Computed values

Q: What does r2SCAN+rVV10 give for a neutral Br interstitial in Cs2AuBr7 (I4/mmm) (30-atom cell, from the pure elements) (remark: doubtful: the cell, or its vacuum, may be too small for this result)?
A: The defect formation enthalpy ΔHf is 1.05 eV.

Task: estimate the MACE-MPA-0 (machine-learned potential) result for a neutral lithium vacancy (V_Li) in MnLi2I5 (Cm) (vs. pure elements, 32 atoms/cell).
Answer: defect formation enthalpy ΔHf 2.58 eV

Task: estimate the optB86b-vdW result for a neutral Ge vacancy (site 2 of 4) in Ge4SSe3 (Pc) (32-atom cell, from the pure elements) (remark: doubtful: it includes the strain energy of another functional's geometry).
Answer: defect formation enthalpy ΔHf 1.45 eV

Task: estimate the PET-OMat-S (machine-learned potential) result for a neutral N vacancy in rock-salt ScN (Fm-3m) (32-atom cell, Sc-rich).
Answer: defect formation enthalpy ΔHf -0.49 eV

Task: estimate the HSE06 result for a neutral Pt-on-Rh antisite in Y2RhPt5 (Pbam) (32-atom cell, from the pure elements) (remark: doubtful: it includes the strain energy of another functional's geometry).
Answer: defect formation enthalpy ΔHf -0.69 eV

Task: estimate the r2SCAN result for a neutral titanium vacancy (V_Ti) (site 5 of 5) in NbTi5C2N4 (P3m1) (vs. pure elements, 48 atoms/cell).
Answer: defect formation enthalpy ΔHf 5.92 eV

Task: estimate the r2SCAN result for a neutral vanadium-on-germanium antisite in IrV6Ge (Pm-3) (vs. pure elements, 32 atoms/cell).
Answer: defect formation enthalpy ΔHf 0.84 eV

Q: What does PET-OMat-S (machine-learned potential) give for a neutral cadmium vacancy (V_Cd) in ordered Cd0.25Hg0.25Zn0.5Te (Amm2) (vs. pure elements, 32 atoms/cell)?
A: The defect formation enthalpy ΔHf is 2.01 eV.

Q: What does PBEsol give for a neutral native strontium interstitial (Sr_i) in Pd9SrBa2 (C2/m) (vs. pure elements, 36 atoms/cell) (remark: doubtful: it relaxed to a cell whose proportions differ from the given one's by over 8%)?
A: The defect formation enthalpy ΔHf is 1.08 eV.

Task: estimate the PBEsol result for a neutral Zn vacancy (site 2 of 2) in CuZn2GaSe4 (R3m) (32-atom cell, from the pure elements).
Answer: defect formation enthalpy ΔHf 0.27 eV

Q: What does SCAN give for a neutral sulfur vacancy (V_S) (next to 2 Pb and 4 Sn) in ordered PbSnS1.5Te0.5 (P-1) (vs. pure elements, 32 atoms/cell) (remark: doubtful: it includes the strain energy of another functional's geometry)?
A: The defect formation enthalpy ΔHf is 1.88 eV.

Q: What does r2SCAN+D3(BJ) give for a neutral Zn-on-Mo antisite in Mo2Zn9Al3 (P-3m1) (42-atom cell, from the pure elements) (remark: doubtful: it includes the strain energy of another functional's geometry)?
A: The defect formation enthalpy ΔHf is 2.39 eV.

Q: What does PBEsol give for a neutral arsenic vacancy (V_As) in SrAs (Immm) (Sr-rich limit, 32-atom supercell)?
A: The defect formation enthalpy ΔHf is -0.40 eV.

Task: estimate the PBEsol result for a neutral palladium-on-magnesium antisite (Pd_Mg) in GaPd5Mg (P4/mmm) (vs. pure elements, 28 atoms/cell).
Answer: defect formation enthalpy ΔHf 1.59 eV

Q: What does r2SCAN give for a neutral indium-on-gold antisite (In_Au) (site 2 of 2) in InAu4Sb (P2/c) (vs. pure elements, 24 atoms/cell)?
A: The defect formation enthalpy ΔHf is 0.08 eV.

Q: What does PBEsol give for a neutral fluorine vacancy (V_F) (4-fold site) in CdNaK2F6 (I4/m) (vs. pure elements, 30 atoms/cell)?
A: The defect formation enthalpy ΔHf is 0.51 eV.

Task: estimate the rMS-RPBEl result for a neutral tin vacancy (V_Sn) in Sn2Al3RuY3 (P31m) (vs. pure elements, 27 atoms/cell) (remark: doubtful: it includes the strain energy of another functional's geometry).
Answer: defect formation enthalpy ΔHf 2.36 eV

Task: estimate the HSE06 result for a neutral oxygen interstitial (O_i) in ordered YSc1.5Ga0.5N3 (C2/m) (vs. pure elements, 36 atoms/cell) (remark: doubtful: it includes the strain energy of another functional's geometry).
Answer: defect formation enthalpy ΔHf -0.49 eV

Task: estimate the r2SCAN+SOC result for a neutral zirconium vacancy (V_Zr) in AlGa2Zr (I-4m2) (vs. pure elements, 36 atoms/cell).
Answer: defect formation enthalpy ΔHf 3.21 eV

Task: estimate the r2SCAN result for a neutral oxygen vacancy (V_O) (site 2 of 4) in Zn6CdO7 (C2) (vs. pure elements, 28 atoms/cell).
Answer: defect formation enthalpy ΔHf 4.18 eV

Q: What does vdW-DF-cx give for a neutral selenium vacancy (V_Se) in AlHf4C2Se (P-6m2) (vs. pure elements, 32 atoms/cell) (remark: doubtful: it includes the strain energy of another functional's geometry)?
A: The defect formation enthalpy ΔHf is 3.89 eV.

Task: estimate the HSE06 result for a neutral selenium vacancy (V_Se) (site 2 of 2) in AlLiSe2 (Pna21) (vs. pure elements, 32 atoms/cell).
Answer: defect formation enthalpy ΔHf 3.55 eV

Task: estimate the HSE06 result for a neutral zinc vacancy (V_Zn) (site 1 of 2) in Zn3Pd (I4/mmm) (Zn-rich limit, 36-atom supercell) (remark: doubtful: it includes the strain energy of another functional's geometry).
Answer: defect formation enthalpy ΔHf 1.02 eV

Task: estimate the HSE06 result for a neutral phosphorus vacancy (V_P) in ordered ZrCuSiAs0.5P0.5 (P4mm) (vs. pure elements, 32 atoms/cell) (remark: doubtful: it includes the strain energy of another functional's geometry).
Answer: defect formation enthalpy ΔHf 2.71 eV